Calculated properties

r2SCAN with semicore states run on amorphous In-Zn oxide (In:Zn = 1:5), O atom (bonded to 1 In and 3 Zn at 1.92 to 2.09 Å), defect-free, quenched sample 1 (remark: such values missed their lab check; a learned potential made the glass) finished: ¹⁷O quadrupolar coupling constant C_Q = 2.04 MHz
LAK on r2SCAN geometries run on am-In2O3, O atom (bonded to 3 In; to 4 In without the defect; 1.74 Å from the defect) at interstitial H (charge -1; as a hydroxyl; nearest metals In at 2.6 Å, In at 2.7 Å, In at 2.8 Å, In at 2.8 Å and In at 3.1 Å) (remark: such values missed their lab check; a learned potential made the glass; it may ionize in a larger cell; metals trap two of the electrons, and in HSE06 such forms are almost never as stable as charge +1; includes a lasting rearrangement of the glass) finished: ¹⁷O quadrupolar coupling constant C_Q = 4.20 MHz
LAK on r2SCAN geometries run on amorphous oxide of In and Ga in the atomic ratio 1:1, O atom (bonded to 3 Ga; 2.82 Å from the defect) at an O vacancy holding two H (charge 0; as two H on metals; the missing O was bonded to 2 In and 1 Ga; nearest metals Ga at 1.9 Å, In at 2.1 Å, In at 2.2 Å, Ga at 3.6 Å and In at 3.7 Å) (remark: such values missed their lab check; a learned potential made the glass) finished: ¹⁷O quadrupolar coupling constant C_Q = 6.02 MHz
r2SCAN with semicore states run on InGaZnO4 in a low-density amorphous state at 5.24 g/cm³, O atom (bonded to 1 In, 1 Ga and 1 Zn at 1.81 to 2.07 Å), quenched structure 1, no defects (remark: such values missed their lab check; a learned potential made the glass) finished: ¹⁷O quadrupolar coupling constant C_Q = 4.76 MHz
HSE06 on r2SCAN geometries run on amorphous In-Ga-Zn oxide (In:Ga:Zn = 1:1:2), O atom (bonded to 2 In and 2 Zn; 2.04 Å from the defect) at an O vacancy holding one H (charge -1; as H on metal; the missing O was bonded to 2 In and 2 Zn; nearest metals In at 1.7 Å, Zn at 1.9 Å, Zn at 2.0 Å, Zn at 2.6 Å and Zn at 3.3 Å) (remark: such values missed their lab check; a learned potential made the glass; it may ionize in a larger cell; metals trap two of the electrons, and in HSE06 such forms are almost never as stable as charge +1; includes a lasting rearrangement of the glass) finished: ¹⁷O quadrupolar coupling constant C_Q = 1.77 MHz
HSE06 on r2SCAN geometries run on a-InGaZnO (In:Ga:Zn = 1:1:4), O atom (bonded to 1 In and 3 Zn; 2.96 Å from the defect) at interstitial H (charge -1; as a hydroxyl; nearest metals Ga at 2.5 Å, In at 2.5 Å, In at 2.6 Å, In at 2.7 Å and Zn at 2.8 Å) (remark: such values missed their lab check; a learned potential made the glass; it may ionize in a larger cell; metals trap two of the electrons, and in HSE06 such forms are almost never as stable as charge +1; includes a lasting rearrangement of the glass; the sign means little, as η is near 1) finished: ¹⁷O quadrupolar coupling constant C_Q = -1.24 MHz
LAK on r2SCAN geometries run on a-InGaZnO (In:Ga:Zn = 1:3:6), O atom (bonded to 1 In, 2 Ga and 1 Zn at 1.86 to 2.46 Å), quenched structure 4, no defects (remark: such values missed their lab check; a learned potential made the glass) finished: ¹⁷O quadrupolar coupling constant C_Q = 2.34 MHz
LAK on r2SCAN geometries run on a-InGaZnO (In:Ga:Zn = 3:1:1), O atom (bonded to 4 In at 2.17 to 2.40 Å), quenched structure 3, no defects (remark: such values missed their lab check; a learned potential made the glass) finished: ¹⁷O quadrupolar coupling constant C_Q = 2.76 MHz
HSE06 on r2SCAN geometries run on a-InGaZnO (In:Ga:Zn = 1:3:2), O atom (bonded to 2 Ga and 1 Zn; 2.86 Å from the defect) at interstitial H (charge -1; as a hydroxyl; nearest metals Ga at 2.3 Å, Zn at 2.5 Å, Ga at 2.8 Å, Zn at 2.8 Å and Ga at 2.9 Å) (remark: such values missed their lab check; a learned potential made the glass; metals trap two of the electrons, and in HSE06 such forms are almost never as stable as charge +1) finished: ¹⁷O quadrupolar coupling constant C_Q = 5.22 MHz
LAK on r2SCAN geometries run on amorphous oxide of In and Ga in the atomic ratio 3:1, O atom (of a hydroxyl; neighbours In at 2.14 Å (which has 5 O), In at 2.21 Å (5 O), In at 2.54 Å (6 O); H at 1.002 Å; 1.0 Å from the defect) at interstitial H (charge -1; as a hydroxyl; nearest metals In at 2.4 Å, In at 2.5 Å, In at 2.6 Å, Ga at 2.9 Å and In at 2.9 Å) (remark: such values missed their lab check; a learned potential made the glass; it may ionize in a larger cell; metals trap two of the electrons, and in HSE06 such forms are almost never as stable as charge +1) finished: ¹⁷O quadrupolar coupling constant C_Q = 4.67 MHz, asymmetry parameter of the nuclear quadrupole interaction = 0.77
r²SCAN run on a-InGaZnO (In:Ga:Zn = 4:1:1), O atom (bonded to 3 In; 3.74 Å from the defect) at interstitial H (charge -1; as a hydroxyl; nearest metals Ga at 2.5 Å, In at 2.6 Å, In at 2.7 Å, Ga at 2.8 Å and In at 3.1 Å) (remark: such values missed their lab check; a learned potential made the glass; metals trap two of the electrons, and in HSE06 such forms are almost never as stable as charge +1; includes a lasting rearrangement of the glass) finished: ¹⁷O quadrupolar coupling constant C_Q = 6.24 MHz, asymmetry parameter of the nuclear quadrupole interaction = 0.74
LAK on r2SCAN geometries run on a-InGaZnO (In:Ga:Zn = 2:3:1), O atom (bonded to 2 Ga and 1 Zn; 1.96 Å from the defect) at interstitial H (charge +1; as a hydroxyl; nearest metals Ga at 2.4 Å, Ga at 2.7 Å, In at 2.7 Å, Zn at 2.8 Å and Ga at 2.9 Å) (remark: such values missed their lab check; a learned potential made the glass) finished: ¹⁷O quadrupolar coupling constant C_Q = 4.13 MHz